Computed values

With r²SCAN, we obtain for tetragonal Ti2CrRh(110) [P4/mmm] (4.2 Å thin film) a DOS near E_F (about ±0.2 eV) of 1.365 states/eV per atom. Calculations on a neutral O vacancy (next to 2 Hf and 1 Nb) in TiHf2NbO8 [Cmmm] (24-atom cell) with r2SCANh yield a total magnetization of the cell of 2 μB. Calculations on tetragonal Co3Ga2Al [P4/mmm] with HSE06 yield a DOS near E_F (about ±0.2 eV) of 0.254 states/eV per atom. With HSE06+D3(BJ), we obtain for In substituting for Zr in ZrBr2I2 [P-1] (1 in 6) a calculated maximum bandgap in the neighbourhood of the Fermi energy of 2.394 eV and a calculated E_gap (HOMO-LUMO) of 0.000 eV. Calculations on a hafnium dopant on a tantalum site (4-fold site) in orthorhombic Ta5B2P [Fmmm] (substituted fraction x = 1/20) with r2SCAN+rVV10 yield an energy of substitution of 0.64 eV. With HSE06, we obtain for a (010)-oriented film of Ag2PdF4 (around 9 Å in thickness, indices relative to the ordered structure's axes, outermost F exchanged for Cl) a calculated E_gap of 2.98 eV. With r²SCAN, we obtain for a 2D sheet of monoclinic PdZrMoSe6 [Cm] (2 monolayers) a calculated E_gap of 0.00 eV. Calculations on an arsenic dopant on a magnesium site (6-fold site) in tetragonal Mg2TiO4 (substituted fraction x = 1/8) with vdW-DF (remark: doubtful: it includes the strain energy of another functional's geometry) yield an energy of substitution of 6.70 eV. With rMS-RPBEl, we obtain for Li substituting for Ti in Ti2C [I41/amd] (1 in 16) a DOS near E_F (about ±0.4 eV) of 0.573 states/eV per atom. With r²SCAN, we obtain for a neutral copper-on-yttrium antisite in tetragonal Y2Pt3CuGe4 [P-4m2] (30 atoms per supercell, pure elements as reference) an E_form of 4.52 eV. Calculations on cubic NbGaF6(001) [Fm-3m] (13.4 Å thin film) with LDA yield a calculated minimum vertical band gap of 2.790 eV. With SevenNet-l3i5 (machine-learned potential), we obtain for the (100) surface of BaZnO2 [Pna21] (6.3 Å film) a surface energy of 0.31 J m-2. Calculations on hexagonal MgGdAg(10-10) [P-62m] (6.6 Å thin film) with PBEsol (remark: not the ground state; doubtful: the result may have an error that comes from the set-up or the analysis) yield a largest single-site spin moment (m_max) of 7.148 μB. With vdW-DF2, we obtain for tetragonal Pt4Pd4Zn(100) [I4/mmm] (8.2 Å thin film) a DOS near E_F (about ±0.2 eV) of 1.369 states/eV per atom. Calculations on a calcium dopant on an yttrium site in cubic Y2IrNi [Fm-3m] (substituted fraction x = 1/16) with PET-OMAD-S (machine-learned potential) yield an energy of substitution of 0.85 eV. With HSE06, we obtain for the (10-10) surface of Nb2FeGa3 [P63/mmc] (13.1 Å film) a DOS near E_F (about ±0.2 eV) of 0.287 states/eV per atom, a spin polarization near E_F of 10.19 % and a largest single-site spin moment (m_max) of 2.855 μB. Calculations on orthorhombic SrPdNiAl5(100) [Imm2] (10.1 Å thin film) with HSE06 yield a calculated E_gap of 0.00 eV. With TM, we obtain for orthorhombic ThTlAuSeS2 [Cmcm] a direction-averaged hole mass m_h (harmonic mean) of 0.723 m_0 and a median optical transition energy E_med of 4.315 eV. With PET-OMAD-S (machine-learned potential), we obtain for a neutral vacant carbon site in orthorhombic Ge8SiC [Imm2] (50 atoms per supercell, pure elements as reference) an E_form of -1.41 eV. With HSE06, we obtain for a chlorine dopant on a silicon site in β-Mg2Si (substituted fraction x = 1/16) a calculated E_gap (HOMO-LUMO) of 0.000 eV. With HSE06, we obtain for a neutral Se vacancy (3-fold site) in CrSn4Se8 [R-3m] (26-atom cell) a total magnetization of the cell of 4.227 μB and a largest single-site spin moment (m_max) of 2.924 μB. Calculations on orthorhombic VCr2Pt8(001) [Immm] (17.3 Å thin film) with r2SCAN+rVV10 yield an electron work function of 5.02 eV. With PBEsol, we obtain for the neutral phosphorus self-interstitial in tetragonal Ca2MnPd7P3 [I-4m2] (26-atom simulation cell) a greatest distance moved by any host atom of 0.199 angstrom. With r2SCAN+rVV10, we obtain for the neutral oxygen self-interstitial in rhombohedral Rb2FeSe2O6 [R-3m] (44-atom simulation cell) a total magnetization of the cell of 18 μB and a largest single-site spin moment (m_max) of 3.773 μB. With LDA, we obtain for an iodine dopant on a tellurium site (site 1 of 7) in triclinic Bi3Sb3S2Te7 [P1] (substituted fraction x = 1/14) (remark: doubtful: it includes the strain energy of another functional's geometry) an energy of substitution of -0.29 eV. With PBEsol, we obtain for the (010) surface of Nb5Ru6Pd [Immm] (10.1 Å film) an electron work function of 4.26 eV. Calculations on an iron dopant on a scandium site in thortveitite-type Sc2Si2O7 (substituted fraction x = 1/8) with HSE06 yield an a-axis lattice constant of 6.470 angstrom, a b of 8.472 angstrom, a cell parameter along the c axis of 4.684 angstrom, an average distance from the dopant site to its 6 nearest neighbors of 2.051 angstrom and a change in average atomic volume of -0.964 %. Calculations on a hafnium dopant on a vanadium site in L12 VRh3 (substituted fraction x = 1/8) with LDA yield an energy of substitution of -1.44 eV. With LDA, we obtain for a 2D sheet of monoclinic AgGaP2S6 [C2] (1L) an ionization potential of 5.86 eV. With LDA, we obtain for a neutral vacant nitrogen site (site 1 of 3) in monoclinic AlB3N3As [Pm] (32 atoms per supercell, pure elements as reference) an E_form of 3.63 eV. With HSE06, we obtain for a germanium dopant on a phosphorus site (site 2 of 2) in orthorhombic GaBP2 [Pmc21] (substituted fraction x = 1/16) a calculated maximum bandgap in the neighbourhood of the Fermi energy of 0.235 eV and a calculated E_gap (HOMO-LUMO) of 0.000 eV. With HISS, we obtain for hexagonal LaH3O3(0001) (3.8 Å thin film) a calculated minimum vertical band gap of 6.723 eV.